crystal & space group & expt. & functional & result \\
\hline
O1 Pb1 & I4/mmm, No. 139 & O1 Pb1 (litharge, P4/nmm): density = 9.14 g/cm³ (printed as specific gravity); O1 Pb1 (phase not stated): cohesive energy = 662 kJ/mol, or 3.43 eV per atom (heats of formation) & DFT (r2SCAN) & density 6.54 g/cm³; energy above competing phases 28 meV/atom; cohesive energy 4.02 eV/atom \\
Cs1 N35 Si14 Ta14 & P$\bar{6}$, No. 174 & - & DFT (r2SCAN) & density 7.04 g/cm³; energy above competing phases 50 meV/atom; cohesive energy 6.64 eV/atom; states at Fermi level 0.19 per eV per atom \\
Ge1 Sc2 Se4 & Fd$\bar{3}$m, No. 227 & - & r²SCAN+rVV10 & density 4.46 g/cm³; energy above competing phases 88 meV/atom; cohesive energy 4.72 eV/atom \\
Cs1 Rb1 Si2 & C2/c, No. 15 & - & r²SCAN+rVV10 & density 3.15 g/cm³; energy above competing phases 12 meV/atom; cohesive energy 2.96 eV/atom \\
Hf1 Mg1 N3 Sc1 & Imm2, No. 44 & - & DFT (r2SCAN) & density 7.15 g/cm³; energy above competing phases 2 meV/atom; cohesive energy 6.27 eV/atom \\
BaPbZr2O6 & R3 & - & DFT (r2SCAN) & density 7.01 g/cm³; energy above competing phases 23 meV/atom; cohesive energy 6.48 eV/atom \\
Sr32Mg15SiP32 & Cm & - & LAK & density 3.19 g/cm³ \\
KCu2Rh6O12 & C2/m & - & DFT (r2SCAN) & density 5.96 g/cm³; energy above competing phases 101 meV/atom; cohesive energy 4.48 eV/atom; states at Fermi level 0.33 per eV per atom \\
Ba2 O3 & Pbcn, No. 60 & - & DFT (r2SCAN) & density 5.66 g/cm³; energy above competing phases 74 meV/atom; cohesive energy 4.80 eV/atom \\
P2 S2 Zr3 & Cmmm, No. 65 & - & DFT (r2SCAN) & density 4.66 g/cm³; energy above competing phases 34 meV/atom; cohesive energy 5.87 eV/atom; states at Fermi level 0.42 per eV per atom \\
K4WO5 & I4 & - & DFT (r2SCAN) & density 3.98 g/cm³; energy above competing phases 16 meV/atom; cohesive energy 4.67 eV/atom \\
Ge1 H3 Na1 O4 & R$\bar{3}$, No. 148 & - & r²SCAN+rVV10 & density 2.92 g/cm³; energy above competing phases 18 meV/atom; cohesive energy 4.13 eV/atom \\
TiRu2OsAl2 & Cmmm & - & DFT (r2SCAN) & density 9.96 g/cm³; energy above competing phases 20 meV/atom; cohesive energy 6.16 eV/atom; states at Fermi level 0.67 per eV per atom \\
CaUZr22O24N16 & Pm & - & r²SCANh & density 5.20 g/cm³ \\
Li4CdIn4Se5S4 & P-1 & - & r²SCAN+rVV10 & density 4.22 g/cm³; cohesive energy 3.44 eV/atom \\
Ca3 Mg21 Mn4 O32 & Cmmm, No. 65 & - & r²SCAN+U & density 3.66 g/cm³; energy above competing phases 45 meV/atom \\
CoNiZn & P-3m1 & - & DFT (r2SCAN) & density 8.79 g/cm³; energy above competing phases 149 meV/atom; cohesive energy 3.64 eV/atom; states at Fermi level 0.55 per eV per atom \\
Si2 Ta1 W5 & Pmma, No. 51 & - & DFT (r2SCAN) & density 15.74 g/cm³; energy above competing phases 86 meV/atom; cohesive energy 7.28 eV/atom; states at Fermi level 0.26 per eV per atom \\
CaHgSn2P2 & P-3m1 & - & DFT (r2SCAN) & density 5.80 g/cm³; energy above competing phases 34 meV/atom; cohesive energy 3.10 eV/atom; states at Fermi level 0.24 per eV per atom \\
Ga2Si2O7 & C2/c & - & DFT (r2SCAN) & density 4.21 g/cm³; energy above competing phases 27 meV/atom; cohesive energy 5.74 eV/atom \\
KY2Ge2Te2 & R-3m & - & r²SCAN+rVV10 & density 5.13 g/cm³; energy above competing phases 87 meV/atom; cohesive energy 4.42 eV/atom; states at Fermi level 0.31 per eV per atom \\
Ca3 Hf4 La1 O12 & Pm, No. 6 & - & DFT (r2SCAN) & density 7.45 g/cm³; energy above competing phases 55 meV/atom; cohesive energy 7.10 eV/atom; states at Fermi level 0.21 per eV per atom \\
Al2 O7 Si2 & Pnma, No. 62 & Al2 O7 Si2 (metakaolinite): density = 2.6 g/cm³ (298 K) & DFT (r2SCAN) & density 2.39 g/cm³; energy above competing phases 76 meV/atom; cohesive energy 6.39 eV/atom \\
SrCo3Rh3As4 & P-6m2 & - & DFT (r2SCAN) & density 8.80 g/cm³; energy above competing phases 89 meV/atom; cohesive energy 4.45 eV/atom; states at Fermi level 0.42 per eV per atom \\